Relaxed structures from a DFT study of interstitial O near the interface of SiO2 on the polar faces of 4H-SiC (model 3)

They can include metastable forms and reference structures, such as a clean host or a free molecule. Learned potentials proposed many of the starting structures, and made any amorphous part.

A periodic cell (C91H8O62Si119), relaxed in r2SCAN:
280
Lattice="11.0972 0 0 -0.4268 11.089 0 -0.2774 0.1456 26.3739" pbc="T T T"
C 4.116 4.513 0.611
C 3.276 7.496 0.57
C 0.042 0.063 0.738
C 8.034 0.804 0.656
C 5.029 1.537 0.695
C 1.962 2.195 0.75
C 10.132 3.022 0.72
C 7.126 3.777 0.659
C 1.155 5.23 0.741
C 5.509 9.661 0.663
C 9.298 5.975 0.774
C 6.315 6.721 0.751
C 0.335 8.181 0.784
C 8.514 8.993 0.81
C 2.416 10.42 0.833
Si 3.718 2.764 1.235
Si 9.775 1.272 1.265
Si 6.739 2.039 1.3
Si 0.728 3.507 1.331
Si 8.846 4.25 1.304
Si 5.848 4.994 1.299
Si 2.864 5.754 1.264
Si 8.033 7.213 1.333
Si 5.015 7.953 1.285
Si 4.191 10.896 1.276
Si -0.104 6.463 1.359
Si 2.033 8.665 1.362
Si 10.233 9.455 1.399
Si 7.178 10.197 1.354
Si 1.627 0.553 1.613
C 9.738 1.28 3.194
C 6.736 2.026 3.193
C 3.73 2.766 3.164
C 0.754 3.501 3.226
C 8.861 4.239 3.205
C 5.867 4.984 3.191
C 2.89 5.736 3.176
C -0.092 6.462 3.245
C 8.026 7.219 3.222
C 5.018 7.945 3.187
C 7.175 10.168 3.23
C 4.177 10.892 3.193
C 2.047 8.669 3.253
C 10.185 9.43 3.279
C 1.622 0.547 3.404
Si 6.311 0.301 3.842
Si 8.449 2.512 3.833
Si 5.447 3.258 3.817
Si 2.466 4.004 3.826
Si 7.587 5.477 3.832
Si 4.592 6.219 3.826
Si 6.734 8.436 3.839
Si 3.352 1.05 3.881
Si 0.319 1.795 3.905
Si 10.572 4.738 3.856
Si 1.617 6.947 3.867
Si 9.736 7.699 3.876
Si 3.752 9.171 3.852
Si 0.777 9.889 3.94
Si 8.889 10.656 3.869
C 6.317 0.291 5.738
C 8.454 2.508 5.738
C 5.459 3.25 5.721
C 2.475 3.996 5.733
C 7.596 5.47 5.733
C 4.601 6.211 5.725
C 6.74 8.426 5.737
C 3.755 9.169 5.749
C 3.342 1.042 5.77
C 0.334 1.785 5.789
C 10.587 4.735 5.755
C 1.625 6.947 5.762
C 9.737 7.693 5.771
C 0.776 9.9 5.815
C 8.886 10.647 5.766
Si 5.883 4.979 6.348
Si 1.625 0.55 6.409
Si 9.73 1.282 6.395
Si 6.743 2.016 6.355
Si 3.756 2.769 6.369
Si 0.772 3.509 6.392
Si 8.882 4.236 6.365
Si 2.901 5.715 6.376
Si -0.079 6.459 6.393
Si 8.026 7.195 6.367
Si 5.032 7.931 6.362
Si 2.056 8.666 6.405
Si 10.161 9.414 6.416
Si 7.175 10.148 6.372
Si 4.187 10.889 6.377
C 6.747 2.006 8.244
C 5.886 4.974 8.235
C 5.034 7.923 8.248
C 1.625 0.548 8.308
C 9.741 1.273 8.28
C 3.753 2.763 8.252
C 0.781 3.501 8.287
C 8.898 4.232 8.254
C 2.901 5.712 8.27
C -0.069 6.46 8.289
C 8.038 7.191 8.252
C 2.054 8.667 8.293
C 10.168 9.415 8.312
C 7.183 10.136 8.263
C 4.184 10.881 8.258
Si 7.18 3.743 8.845
Si 8.04 0.774 8.891
Si 5.024 1.526 8.869
Si 2.063 2.275 8.933
Si 10.176 2.99 8.911
Si 4.177 4.478 8.888
Si 1.199 5.219 8.933
Si 9.321 5.964 8.893
Si 6.331 6.701 8.866
Si 3.33 7.431 8.908
Si 0.35 8.182 8.948
Si 8.465 8.903 8.922
Si 5.469 9.646 8.874
Si 2.479 10.393 8.915
Si -0.084 0.053 8.956
C 5.015 1.519 10.748
C 7.188 3.742 10.709
C 6.342 6.702 10.744
C 8.043 0.76 10.784
C 10.189 2.976 10.81
C 4.174 4.476 10.782
C 1.198 5.207 10.845
C 9.34 5.96 10.782
C 3.326 7.426 10.804
C 8.478 8.886 10.832
C 5.471 9.633 10.752
C 2.48 10.394 10.807
C 2.076 2.276 10.851
C 0.357 8.188 10.867
C -0.506 11.146 10.886
Si 6.736 2.012 11.29
Si 8.904 4.225 11.344
Si 5.9 4.976 11.313
Si 8.047 7.14 11.442
Si 5.046 7.906 11.379
Si 7.177 10.111 11.391
Si 4.205 10.87 11.371
Si 1.65 0.553 11.465
Si 9.716 1.287 11.519
Si 3.792 2.768 11.478
Si 0.781 3.475 11.496
Si 2.904 5.705 11.455
Si -0.064 6.454 11.479
Si 2.076 8.68 11.47
Si 10.166 9.417 11.518
C 6.671 1.997 13.088
C 5.879 4.989 13.129
C 8.929 4.217 13.168
C 4.257 10.843 13.243
C 1.742 0.551 13.344
C 5.045 7.869 13.252
C 7.127 10.044 13.256
C 0.811 3.496 13.431
C 2.915 5.723 13.371
C -0.039 6.453 13.395
C 8.049 7.09 13.372
C 2.105 8.703 13.39
C 9.402 1.243 13.519
C 3.819 2.784 13.479
C 10.161 9.448 13.466
Si 6.361 0.309 13.758
Si 6.742 8.314 13.845
Si 3.498 0.982 13.915
Si 8.19 2.658 13.893
Si 5.638 3.309 13.899
Si 10.539 4.718 13.945
Si 7.557 5.254 13.902
Si 4.655 6.151 13.855
Si 1.676 6.991 14.017
Si 9.74 7.657 14.024
Si 3.874 9.14 13.956
Si 0.823 9.944 14.012
Si 8.715 10.556 14.041
Si 2.501 4.04 14.061
Si 0.793 1.832 14.261
O 10.385 1.412 14.598
C 7.123 3.729 15.129
O 6.486 0.539 15.37
O 3.593 0.664 15.532
O 10.149 4.848 15.534
O 4.791 5.955 15.477
H 9.725 7.651 15.506
O 6.705 8.22 15.471
O 1.805 7.231 15.645
O 4.224 9.102 15.595
O 2.267 4.074 15.683
O 1.001 10.134 15.655
O 8.424 10.529 15.678
O 1.34 1.647 15.905
H 7.137 3.716 16.213
Si 2.252 0.271 16.341
Si 5.551 8.715 16.492
Si 7.101 11.064 16.469
Si 1.858 3.148 17.087
Si 10.563 4.848 17.096
Si 4.658 6.053 17.078
Si 1.823 6.852 17.217
O 6.255 9.937 17.291
O 0.205 3.453 17.381
O 7.902 1.187 17.452
O 0.541 5.97 17.468
O 5.236 7.511 17.515
O 3.138 6.002 17.573
O 5.42 4.829 17.776
O 2.177 11.034 17.857
O 9.338 5.396 18.029
O 1.733 7.998 18.364
Si 7.575 1.699 18.931
O 7.015 3.214 18.972
Si 5.684 4.113 19.198
Si 9.569 6.263 19.406
O 10.435 7.656 19.383
Si 2.38 10.68 19.433
O 6.475 0.745 19.655
O 4.455 3.183 19.681
Si 0.817 8.262 19.699
O 3.708 9.743 19.728
O 8.965 1.619 19.762
O 8.098 6.711 19.898
O 1.036 9.872 19.899
O 2.946 1.006 20.208
O 5.936 5.26 20.31
O 10.35 5.212 20.378
O 5.763 7.919 20.381
Si 6.7 6.631 20.7
Si 3.807 2.236 20.827
Si 4.653 9.012 20.862
O 1.258 7.615 21.135
Si 6.233 0.636 21.265
Si 9.03 1.68 21.369
O 5.475 10.187 21.632
O 5.01 1.588 21.703
O 2.909 3.116 21.827
O 9.394 3.172 21.82
Si 10.294 4.507 21.825
O 3.689 8.233 21.891
O 10.12 0.661 21.979
O 7.585 1.2 21.96
O 2.763 5.752 22.084
Si 2.406 7.326 22.245
O 7.068 6.527 22.285
O 0.644 4.204 22.451
Si 2.243 4.325 22.649
O 9.532 5.53 22.79
O 8.759 9.65 23.246
Si 8.153 6.056 23.383
Si 9.512 11.074 23.428
O 2.026 7.634 23.83
O -0.116 11.051 24.099
O 2.62 4.275 24.24
O 8.643 7.296 24.28
O 7.566 5.021 24.447
Si 8.067 8.768 24.413
O 9.033 0.837 24.452
O 6.461 8.666 24.514
O 7.199 2.478 24.642
O 5.186 4.03 24.627
O 4.094 6.41 24.746
O 3.973 9.122 24.66
O 5.947 11.149 24.658
Si 3.18 7.742 25.023
Si 3.88 4.833 25.117
Si 7.599 1.023 25.174
Si 6.7 3.89 25.178
Si 5.384 9.709 25.179
Si 0.83 0.405 25.555
O 1.374 1.978 25.702
O 8.567 9.441 25.787
O 1.751 10.556 25.78
H 4.754 1.667 25.97
H 9.894 3.186 25.995
H 0.828 5.366 26.016
H 6.061 6.859 26.03
H 9.055 6.139 26.057
H 0.056 8.337 26.06

A periodic cell (C182H16O125Si238), relaxed in HSE06:
561
Lattice="10.6704 11.089 0 -11.524 11.089 0 -0.2774 0.1456 26.3739" pbc="T T T"
C 4.125 4.503 0.611
C 3.27 7.495 0.594
C 3.681 15.578 0.627
C 2.848 18.564 0.592
C -0.971 3.018 0.74
C -5.591 9.638 0.687
C 5.503 9.659 0.685
C -3.495 11.874 0.683
C 7.605 11.886 0.672
C -6.497 12.616 0.705
C 4.596 12.618 0.72
C -1.397 14.102 0.741
C -4.385 14.857 0.677
C 6.694 14.851 0.701
C 0.035 0.057 0.753
C 1.955 2.186 0.753
C 1.153 5.223 0.753
C -1.805 5.969 0.798
C -4.792 6.705 0.779
C 6.312 6.718 0.765
C 0.33 8.173 0.801
C -2.587 8.978 0.818
C 8.511 8.979 0.825
C -8.688 10.412 0.834
C 2.405 10.416 0.842
C -0.393 11.144 0.759
C 1.525 13.273 0.764
C 0.721 16.311 0.758
C -2.23 17.059 0.803
C -0.096 19.263 0.801
Si -7.811 13.845 1.238
Si 0.724 3.501 1.347
Si -2.257 4.244 1.331
Si 2.865 5.747 1.269
Si -6.09 7.936 1.314
Si 5.01 7.95 1.301
Si -6.912 10.884 1.283
Si 4.18 10.89 1.296
Si -1.757 12.354 1.284
Si 9.342 12.358 1.284
Si -4.788 13.119 1.312
Si 6.304 13.116 1.326
Si 3.28 13.839 1.259
Si 0.295 14.588 1.35
Si -2.676 15.334 1.33
Si -5.673 16.076 1.305
Si 5.409 16.07 1.323
Si 2.432 16.827 1.279
Si -0.108 6.457 1.376
Si -3.074 7.203 1.355
Si 2.024 8.663 1.382
Si -0.872 9.446 1.414
Si -3.924 10.179 1.374
Si 7.175 10.189 1.367
Si -0.536 17.548 1.378
Si -3.496 18.297 1.36
Si 1.602 19.747 1.373
Si -1.297 20.538 1.416
Si -9.9 11.635 1.626
Si 1.192 11.635 1.632
C 0.744 3.5 3.237
C -2.247 4.238 3.224
C 2.883 5.733 3.179
C -3.084 7.215 3.238
C -6.092 7.941 3.207
C 5.008 7.946 3.198
C -3.933 10.161 3.244
C 7.166 10.166 3.241
C -6.931 10.888 3.198
C 4.164 10.889 3.206
C -1.798 12.366 3.205
C 9.301 12.367 3.207
C -4.798 13.113 3.2
C 6.298 13.11 3.211
C -7.804 13.853 3.166
C 3.291 13.851 3.179
C 0.316 14.59 3.239
C -2.672 15.328 3.221
C -5.665 16.072 3.194
C 5.426 16.069 3.208
C 2.453 16.822 3.187
C -3.509 18.308 3.24
C -0.101 6.459 3.257
C 2.036 8.667 3.265
C -0.924 9.426 3.289
C -0.527 17.553 3.26
C 1.612 19.757 3.262
C -1.348 20.519 3.292
C -9.912 11.635 3.416
C 1.183 11.633 3.42
Si 2.456 4.004 3.829
Si -3.525 5.475 3.845
Si 4.582 6.219 3.828
Si 6.721 8.437 3.849
Si -5.225 11.388 3.845
Si -3.087 13.601 3.838
Si 8.01 13.599 3.845
Si -6.089 14.348 3.817
Si 5.006 14.344 3.828
Si 2.027 15.093 3.835
Si -3.949 16.567 3.84
Si 4.152 17.305 3.84
Si 0.309 1.795 3.912
Si -0.536 4.736 3.866
Si 1.607 6.945 3.872
Si -1.375 7.696 3.883
Si -4.377 8.431 3.853
Si -7.357 9.171 3.863
Si 3.739 9.17 3.861
Si 0.763 9.887 3.948
Si -2.22 10.653 3.875
Si 8.878 10.656 3.879
Si 5.872 11.387 3.852
Si -8.181 12.139 3.885
Si 2.913 12.138 3.891
Si -0.12 12.885 3.91
Si -0.962 15.829 3.865
Si 1.181 18.037 3.875
Si -1.8 18.79 3.885
Si 0.34 20.977 3.949
C 2.46 4.001 5.732
C -3.52 5.473 5.74
C 4.585 6.218 5.723
C -4.377 8.426 5.745
C 6.72 8.432 5.74
C -5.223 11.385 5.737
C 5.872 11.383 5.742
C -3.088 13.605 5.734
C 8.009 13.601 5.743
C -6.082 14.348 5.715
C 5.013 14.345 5.724
C 2.032 15.094 5.734
C -3.946 16.569 5.733
C 4.157 17.306 5.733
C 0.318 1.789 5.793
C -0.527 4.739 5.759
C 1.608 6.951 5.762
C -1.379 7.695 5.772
C -7.359 9.175 5.757
C 3.736 9.173 5.753
C 0.757 9.902 5.817
C -2.229 10.648 5.764
C 8.868 10.652 5.771
C -8.195 12.136 5.771
C 2.898 12.136 5.772
C -0.11 12.881 5.786
C -0.954 15.835 5.756
C 1.183 18.044 5.765
C -1.804 18.791 5.775
C 0.334 20.993 5.822
Si -4.8 13.113 6.344
Si -5.658 16.076 6.342
Si 0.757 3.514 6.389
Si -2.233 4.241 6.365
Si 2.886 5.722 6.37
Si -0.097 6.463 6.389
Si -3.09 7.198 6.37
Si -6.085 7.936 6.371
Si 5.013 7.938 6.363
Si 2.037 8.67 6.404
Si -0.955 9.415 6.411
Si -3.941 10.148 6.367
Si 7.155 10.151 6.373
Si -6.924 10.895 6.379
Si 4.168 10.893 6.376
Si -9.913 11.644 6.409
Si 1.18 11.645 6.4
Si -1.812 12.376 6.38
Si 9.286 12.376 6.395
Si 6.295 13.111 6.352
Si -7.782 13.865 6.364
Si 3.31 13.865 6.366
Si 0.328 14.608 6.384
Si -2.661 15.337 6.354
Si 5.437 16.072 6.351
Si 2.458 16.813 6.377
Si -0.523 17.56 6.391
Si -3.516 18.295 6.367
Si 1.614 19.761 6.412
Si -1.38 20.51 6.42
C -2.222 4.243 8.248
C 5.01 7.935 8.246
C -4.799 13.11 8.224
C 6.29 13.107 8.233
C -7.786 13.864 8.244
C 3.299 13.865 8.242
C -2.651 15.343 8.234
C -5.658 16.079 8.226
C 5.434 16.073 8.235
C -3.508 18.299 8.249
C 0.763 3.512 8.279
C 2.882 5.724 8.259
C -0.092 6.471 8.279
C -3.081 7.198 8.252
C -6.088 7.933 8.257
C 2.029 8.675 8.289
C -0.952 9.417 8.299
C -3.937 10.139 8.251
C 7.156 10.143 8.26
C -6.929 10.892 8.258
C 4.156 10.891 8.251
C -9.916 11.646 8.304
C 1.173 11.646 8.289
C -1.807 12.371 8.253
C 9.289 12.372 8.275
C 0.331 14.609 8.27
C 2.454 16.818 8.265
C -0.516 17.573 8.28
C 1.609 19.766 8.299
C -1.377 20.518 8.312
Si -3.942 3.752 8.835
Si -4.365 14.846 8.825
Si -0.105 0.066 8.949
Si 2.048 2.287 8.918
Si -0.944 3.003 8.895
Si 4.159 4.493 8.875
Si 1.181 5.238 8.913
Si -1.796 5.973 8.888
Si -4.789 6.711 8.863
Si 6.31 6.718 8.858
Si 3.307 7.444 8.903
Si 0.326 8.189 8.943
Si -2.652 8.911 8.915
Si 8.445 8.922 8.925
Si -5.647 9.655 8.875
Si 5.439 9.659 8.872
Si -8.632 10.402 8.913
Si 2.451 10.404 8.901
Si -0.538 11.145 8.924
Si -3.513 11.87 8.852
Si 7.577 11.872 8.871
Si -6.514 12.627 8.861
Si 4.564 12.625 8.855
Si 1.607 13.375 8.91
Si -1.379 14.095 8.868
Si 3.721 15.579 8.882
Si 0.752 16.334 8.912
Si -2.224 17.075 8.878
Si 2.879 18.531 8.924
Si -0.096 19.294 8.953
C -3.939 3.753 10.696
C -4.78 6.714 10.736
C -3.517 11.855 10.721
C 7.559 11.86 10.747
C -6.516 12.625 10.74
C 4.537 12.623 10.726
C -1.379 14.083 10.744
C -4.357 14.85 10.686
C -5.203 17.814 10.733
C -0.933 2.993 10.787
C 4.157 4.498 10.762
C 1.181 5.238 10.813
C -1.777 5.972 10.776
C 3.296 7.445 10.799
C -2.638 8.895 10.825
C -5.642 9.645 10.755
C 5.426 9.653 10.75
C -8.625 10.407 10.801
C 2.439 10.41 10.788
C -0.547 11.149 10.832
C -9.459 13.384 10.824
C 1.602 13.383 10.814
C 3.707 15.581 10.772
C 0.744 16.341 10.809
C -2.205 17.083 10.761
C 2.87 18.529 10.835
C -3.068 20.006 10.839
C -0.105 0.083 10.871
C 0.331 8.196 10.863
C -0.089 19.315 10.874
Si -2.22 4.238 11.326
Si -5.233 4.987 11.288
Si -4.79 13.113 11.265
Si 6.256 13.112 11.259
Si -2.641 15.344 11.296
Si -5.641 16.085 11.291
Si 0.769 3.513 11.433
Si 2.885 5.721 11.435
Si -3.075 7.151 11.43
Si -6.071 7.92 11.382
Si 5.015 7.922 11.369
Si -3.932 10.133 11.373
Si 7.13 10.13 11.381
Si -6.903 10.89 11.373
Si 4.15 10.894 11.368
Si -9.885 11.655 11.429
Si 1.168 11.652 11.423
Si -1.858 12.382 11.416
Si -7.738 13.876 11.45
Si 0.303 14.614 11.402
Si -3.5 18.258 11.432
Si -0.085 6.464 11.479
Si -9.045 8.711 11.503
Si 2.042 8.703 11.464
Si -0.948 9.43 11.507
Si 9.221 12.387 11.455
Si 3.313 13.872 11.452
Si 2.439 16.799 11.473
Si -0.515 17.582 11.462
Si -1.372 20.545 11.534
C -4.783 13.094 13.072
C 6.158 13.099 13.053
C -2.61 15.357 13.115
C -5.65 16.095 13.106
C 5.41 16.088 13.097
C -2.197 4.225 13.153
C 5.005 7.88 13.239
C -3.928 10.103 13.246
C 7.048 10.057 13.245
C -6.839 10.876 13.248
C 4.149 10.888 13.249
C 0.816 3.562 13.332
C -6.063 7.889 13.254
C -9.776 11.67 13.288
C 1.162 11.688 13.304
C -1.911 12.393 13.339
C 0.266 14.626 13.28
C 2.901 5.734 13.356
C -0.057 6.459 13.422
C -3.07 7.096 13.352
C 2.069 8.739 13.382
C -9.012 8.752 13.449
C 8.861 12.332 13.378
C -7.674 13.892 13.422
C 3.317 13.888 13.429
C 2.427 16.784 13.433
C -0.491 17.604 13.38
C -3.497 18.209 13.358
C -0.937 9.45 13.465
C -1.375 20.599 13.497
Si 5.844 11.421 13.748
Si 4.641 6.157 13.837
Si 6.698 8.325 13.831
Si -4.347 8.351 13.828
Si -5.148 11.424 13.754
Si -0.195 12.899 13.824
Si -3.226 13.755 13.84
Si 7.686 13.751 13.83
Si -0.577 4.708 13.925
Si -3.583 5.259 13.869
Si 3.834 9.166 13.93
Si -8.045 12.113 13.896
Si 2.906 12.124 13.899
Si -5.839 14.405 13.862
Si 5.136 14.411 13.858
Si -1.014 15.873 13.878
Si -3.974 16.367 13.864
Si 4.199 17.242 13.851
Si 0.71 1.882 14.027
Si 2.529 4.03 14.005
Si 1.679 7.022 14.005
Si -1.384 7.673 14.013
Si -7.222 9.173 13.96
Si 0.803 10.001 14.044
Si 8.648 10.586 13.993
Si -2.301 10.657 13.985
Si 1.934 15.022 14.029
Si 1.22 18.112 14.039
Si -1.81 18.802 14.014
Si -10.263 10.055 14.121
O -0.783 1.424 14.339
C -4.343 14.831 15.083
C 6.638 14.819 15.08
O -5.014 11.654 15.367
O 5.994 11.655 15.36
O -0.346 12.965 15.435
O -6.242 5.942 15.46
O 4.791 5.926 15.454
H -1.424 7.652 15.494
O -4.369 8.246 15.452
O 6.655 8.205 15.457
O -7.933 11.925 15.512
O 2.978 11.947 15.523
O -1.319 15.944 15.507
H -1.834 18.757 15.495
O 1.054 1.898 15.594
O -0.897 4.636 15.552
O 1.967 7.298 15.611
O -6.838 9.143 15.585
O 4.207 9.162 15.555
O 8.376 10.588 15.63
O -2.605 10.663 15.621
O 2.42 3.99 15.679
O 1.014 10.25 15.69
O -10.017 10.395 15.748
O 1.603 14.739 15.66
O 1.327 18.307 15.677
H -4.349 14.82 16.167
H 6.665 14.789 16.163
Si -3.948 11.092 16.441
Si 7.048 11.071 16.435
Si -5.52 8.738 16.476
Si 5.498 8.717 16.465
Si 0.57 13.747 16.503
Si 1.959 11.268 16.578
Si -9.018 11.443 16.612
Si 1.631 2.935 16.666
Si -0.462 4.891 17.085
Si 4.624 6.023 17.05
Si -1.014 15.986 17.093
Si 4.289 17.135 17.056
O 0.437 6.187 17.194
Si 1.863 6.861 17.165
Si 1.434 17.857 17.228
O -4.769 9.943 17.257
O 6.228 9.928 17.255
O 1.261 12.546 17.316
O 7.441 12.253 17.444
O 0.476 3.647 17.542
O 3.091 5.881 17.515
O -5.855 7.523 17.487
O 5.128 7.512 17.475
O -3.571 12.261 17.47
O -9.187 12.859 17.526
O -0.444 14.524 17.492
O 0.172 16.955 17.499
O 2.755 16.983 17.471
O -8.425 10.548 17.82
O 2.7 10.545 17.806
O -6.108 15.918 17.771
O 5.069 15.938 17.79
O -2.199 16.603 18.014
O -1.63 5.297 18.131
O 1.83 7.881 18.416
O 1.397 18.934 18.428
Si 7.147 12.719 18.94
Si -3.913 12.758 18.946
O -4.517 14.254 18.936
O 6.592 14.233 18.991
Si -5.828 15.168 19.172
Si 5.293 15.175 19.194
O -0.563 7.595 19.432
Si -8.515 10.521 19.431
Si 2.567 10.529 19.42
Si -1.901 17.365 19.442
O -1.011 18.735 19.441
Si -1.435 6.213 19.485
O -7.065 14.238 19.64
O 4.031 14.261 19.636
Si 0.914 8.22 19.721
O 6.072 11.745 19.672
O -4.974 11.772 19.684
O 8.549 12.627 19.747
Si 0.49 19.298 19.732
O 1.14 9.834 19.833
O -2.531 12.744 19.79
O -2.921 6.651 19.912
O -7.254 9.595 19.89
O 3.81 9.602 19.92
O -9.931 9.814 19.862
O -3.351 17.774 20.004
O -8.45 11.986 20.133
O 2.634 12.022 20.061
O -5.098 5.202 20.325
O -5.538 16.294 20.289
O -1.12 16.256 20.344
O -0.681 5.22 20.524
O 5.869 7.849 20.513
O -5.198 7.859 20.486
Si -4.299 6.543 20.739
Si -7.67 13.25 20.782
Si 3.412 13.262 20.762
Si -4.757 17.62 20.771
Si -6.306 8.921 21.011
Si 4.765 8.916 21.032
O 1.372 7.639 21.171
O 0.948 18.69 21.174
Si -5.23 11.684 21.292
Si 5.836 11.671 21.284
Si 8.63 12.694 21.353
Si -2.474 12.807 21.397
O -5.504 10.149 21.721
O 5.568 10.144 21.738
O -6.472 12.631 21.68
O 4.595 12.622 21.666
O -1.619 3.081 21.782
O -8.581 14.135 21.774
O 2.489 14.124 21.763
O -2.126 14.305 21.848
Si -1.171 15.602 21.817
Si -0.739 4.413 21.915
O -7.262 8.112 22.023
O 9.674 11.639 21.975
O -1.394 11.789 22.021
O -3.912 12.319 21.982
O 7.17 12.293 21.953
O 2.755 5.693 22.114
O 3.817 8.11 22.051
O 2.388 16.769 22.093
O -3.908 6.389 22.302
Si 2.463 7.276 22.309
O -4.427 17.404 22.347
Si 2.068 18.347 22.291
O 0.266 15.239 22.426
O 0.708 4.081 22.513
Si 1.865 15.334 22.625
Si 2.308 4.236 22.653
O -1.864 16.697 22.763
O -1.505 5.329 22.976
O -2.36 9.686 23.279
O -2.706 20.633 23.283
Si 9.509 10.999 23.441
Si -3.281 17.038 23.416
Si -2.867 5.996 23.458
Si -1.6 11.104 23.463
O 2.017 7.619 23.866
O 1.631 18.658 23.857
O -11.222 11.054 24.119
O -0.132 11.058 24.131
O 2.741 4.183 24.226
O -2.353 7.308 24.227
O 2.247 15.272 24.213
O -2.974 18.303 24.35
Si -3.004 8.744 24.424
O 8.565 11.832 24.44
O -3.686 15.884 24.444
Si -3.468 19.806 24.444
O 6.449 8.714 24.515
O -2.499 11.967 24.484
O -3.553 5.089 24.575
O -4.604 8.574 24.559
O -6.213 15.298 24.612
O -7.096 9.059 24.692
O 3.954 9.139 24.7
O -5.101 11.046 24.673
O 5.896 11.194 24.702
O -4.492 13.47 24.693
O 6.865 13.597 24.671
O 4.784 15.064 24.664
O 4.067 6.43 24.77
O 3.673 17.439 24.777
Si 3.932 4.848 25.121
Si -7.898 7.688 25.055
Si 3.165 7.757 25.058
Si 3.466 15.862 25.129
Si -5.682 9.63 25.211
Si 5.367 9.733 25.202
Si -3.943 12.066 25.207
Si 7.165 12.111 25.191
Si -4.757 14.952 25.196
Si 6.292 14.974 25.23
Si -10.703 11.491 25.573
Si 0.393 11.492 25.583
O 1.361 1.972 25.728
O 0.939 13.059 25.738
O -2.531 9.412 25.81
O 8.569 9.378 25.815
O -9.355 10.56 25.801
O 1.738 10.557 25.809
H -1.215 3.187 26.017
H 0.818 5.359 26.03
H 6.057 6.869 26.044
H -6.765 12.744 25.981
H 4.321 12.749 25.997
H -1.639 14.273 26.018
H 0.391 16.45 26.034
H -2.05 6.134 26.082
H -5.048 6.843 26.059
H 0.052 8.33 26.078
H -2.479 17.224 26.088
H -0.378 19.42 26.078
